Computed values

We ran DFT-r2SCAN on a randomly substituted solid solution of Zr2NiPAs in P63/mmc, no. 194 and found that its volume is 16.8 Å³ per atom.